Al2B2N2AsP in Pmm2 | PBE+D3(BJ) | AlBNAs–AlBNP mixing energy (P-6m2 endmembers as reference) -5.168 meV atom⁻¹
Al4B4N4AsP3 in P-6m2, hexagonal | LDA (remark: doubtful: it includes the strain energy of another functional's geometry) | AlBNAs–AlBNP mixing energy (P-6m2 endmembers as reference) -3.447 meV atom⁻¹